| crystal | space group | system | method | mean lattice thermal conductivity at 500 K by the Boltzmann equation in r2SCAN [W/(m K)] | lattice thermal conductivity in its worst direction at 500 K by the Boltzmann equation in r2SCAN [W/(m K)] | ratio of the best direction's lattice thermal conductivity to the worst's at 500 K by the Boltzmann equation in r2SCAN | mean width of the phonons, as a share of their frequency, at 500 K by the Boltzmann equation in r2SCAN [%] | share of the lattice thermal conductivity that is tunnelling between modes at 500 K by the Boltzmann equation in r2SCAN [%] |
|---|---|---|---|---|---|---|---|---|
| Mo₂SiSe₂S₄ | P3̄m1, trigonal | temperature: 500 | Boltzmann equation in r²SCAN+rVV10 | 21.76 | 0.73 | 44.36 | 0.84 | 0.62 |